Formula; Symmetry; System; Method; Remark; Result
PtNiAgAl3(11-20) surface; #156; 7.2 Å film; HSE06 hybrid DFT; doubtful; D(E) averaged from about 0.2 eV below to about 0.2 eV above E_F 0.320 states/eV per atom
HfV2P; Cmcm; (110) surface, 12.6 Å film; BEEF-vdW; -; D(E) averaged from about 0.2 eV below to about 0.2 eV above E_F 0.736 states/eV per atom
IrCuAl2; Cmme; (110) surface, 8.6 Å film; DFT (PBEsol); -; D(E) averaged from about 0.2 eV below to about 0.2 eV above E_F 0.386 states/eV per atom
SmCoSb2; #129; -; PBEsol+U; -; "D(E) averaged from about 0.2 eV below to about 0.2 eV above E_F 0.675 states/eV per atom; near-E_F spin polarization 36.28 %; maximum atom-resolved spin moment 5.627 μB"
CoPt3Ni2(100) surface; #12; 12.9 Å film; MS1; -; "D(E) averaged from about 0.2 eV below to about 0.2 eV above E_F 0.623 states/eV per atom; near-E_F spin polarization -27.41 %; maximum atom-resolved spin moment 2.119 μB"
MgLaIrGe2; I-4m2; (100) surface, 10.4 Å film; optB86b-vdW; -; D(E) averaged from about 0.2 eV below to about 0.2 eV above E_F 0.576 states/eV per atom
CuIn3; #11; -; optPBE-vdW; -; D(E) averaged from about 0.2 eV below to about 0.2 eV above E_F 0.381 states/eV per atom
SrPt2In3(110) surface; #63; 20.2 Å film; HSE06 hybrid DFT; doubtful; D(E) averaged from about 0.2 eV below to about 0.2 eV above E_F 0.306 states/eV per atom
ZnAl3; P4/mmm; (110) surface, 10.0 Å film; rMS-RPBEl; doubtful; D(E) averaged from about 0.2 eV below to about 0.2 eV above E_F 0.338 states/eV per atom
TiCoPtGa(100) surface; #119; 5.8 Å film; SCAN+rVV10; -; D(E) averaged from about 0.2 eV below to about 0.2 eV above E_F 0.899 states/eV per atom
LaZnAsN(11-20) surface; #160; 7.9 Å film; DFT (PBEsol); -; D(E) averaged from about 0.2 eV below to about 0.2 eV above E_F 0.677 states/eV per atom
Hf2IrSi2; -; film, in (100) orientation,, about 8 Å thick (on the ordered crystal's own axes), with Ru for the outermost Ir; r2SCAN meta-GGA; -; D(E) averaged from about 0.2 eV below to about 0.2 eV above E_F 0.548 states/eV per atom
Au4Al; Cmmm; -; DFT (PBEsol); -; D(E) averaged from about 0.2 eV below to about 0.2 eV above E_F 0.292 states/eV per atom
Rh3Cu(11-20) surface; #187; 4.0 Å film; DFT (PBEsol); -; D(E) averaged from about 0.2 eV below to about 0.2 eV above E_F 1.625 states/eV per atom
Ti6RuFe(100) surface; #139; 10.6 Å film; N12; -; D(E) averaged from about 0.2 eV below to about 0.2 eV above E_F 1.240 states/eV per atom
CaGa2Sn(100) surface; #62; 10.7 Å film; r²SCAN+D3(BJ); doubtful; D(E) averaged from about 0.2 eV below to about 0.2 eV above E_F 0.307 states/eV per atom
PtCoGe; P3m1; -; HSE06 hybrid DFT; -; "D(E) averaged from about 0.2 eV below to about 0.2 eV above E_F 0.281 states/eV per atom; near-E_F spin polarization -27.79 %; maximum atom-resolved spin moment 1.985 μB"
RuCo2Ni(11-20) surface; #160; 3.8 Å film; DFT (PBEsol); -; "D(E) averaged from about 0.2 eV below to about 0.2 eV above E_F 1.566 states/eV per atom; near-E_F spin polarization -44.90 %; maximum atom-resolved spin moment 1.922 μB"
NiCu3Al3; R3m; -; HSE06 hybrid DFT; -; D(E) averaged from about 0.2 eV below to about 0.2 eV above E_F 0.262 states/eV per atom
Sc3Cu3SiGe2(10-10) surface; #189; 5.6 Å film; HSE06 hybrid DFT; -; D(E) averaged from about 0.2 eV below to about 0.2 eV above E_F 0.297 states/eV per atom
CoAl3; #164; -; DFT (PBEsol); -; "D(E) averaged from about 0.2 eV below to about 0.2 eV above E_F 0.592 states/eV per atom; ⟨v_F⟩ 4.058 10⁵ m/s; near-E_F spin polarization -16.33 %; G_VRH 43.31 GPa; modulus of elasticity (Hill average) 115.0 GPa; C11 171.2 GPa"
FeCoPt(11-20) surface; #187; 10.2 Å film; SCAN+rVV10; -; "D(E) averaged from about 0.2 eV below to about 0.2 eV above E_F 0.645 states/eV per atom; near-E_F spin polarization -58.19 %; maximum atom-resolved spin moment 3.182 μB"
Hf2TaS5Te; Cm; sheet, 1 layer; HSE06+D3(BJ); -; D(E) averaged from about 0.2 eV below to about 0.2 eV above E_F 0.280 states/eV per atom
Hf2RuSi2(100) surface; #127; 18.8 Å film; HSE12s; -; D(E) averaged from about 0.2 eV below to about 0.2 eV above E_F 0.365 states/eV per atom
Au2Ag3Zn6; -; film, in (001) orientation,, about 10 Å thick (on the ordered crystal's own axes), with Hg for the outermost Au; HISS; doubtful; D(E) averaged from about 0.2 eV below to about 0.2 eV above E_F 0.279 states/eV per atom
Ca3Pt4Ga2; #12; -; vdW-DF-cx; doubtful; D(E) averaged from about 0.2 eV below to about 0.2 eV above E_F 0.468 states/eV per atom
HfTa2Al2; -; film, in (100) orientation,, about 11 Å thick (on the ordered crystal's own axes), with Ga for the outermost Al; r2SCAN meta-GGA; -; D(E) averaged from about 0.2 eV below to about 0.2 eV above E_F 0.812 states/eV per atom
CrAl; -; film, in (110) orientation,, about 11 Å thick; r2SCAN meta-GGA; doubtful; "D(E) averaged from about 0.2 eV below to about 0.2 eV above E_F 0.574 states/eV per atom; near-E_F spin polarization 9.15 %; maximum atom-resolved spin moment 3.364 μB"
Zr2Nb; #129; -; r2SCAN meta-GGA; -; D(E) averaged from about 0.2 eV below to about 0.2 eV above E_F 1.380 states/eV per atom
PtNi2Cu3(010) surface; #8; 7.8 Å film; HSE06 hybrid DFT; -; "D(E) averaged from about 0.2 eV below to about 0.2 eV above E_F 0.232 states/eV per atom; near-E_F spin polarization -0.24 %; maximum atom-resolved spin moment 0.991 μB"
CaAuCuGe2; I-4m2; (100) surface, 10.6 Å film; r2SCAN meta-GGA; -; D(E) averaged from about 0.2 eV below to about 0.2 eV above E_F 0.417 states/eV per atom
Ti4NbGa3(100) surface; #139; 10.9 Å film; HSE06 hybrid DFT; -; D(E) averaged from about 0.2 eV below to about 0.2 eV above E_F 0.427 states/eV per atom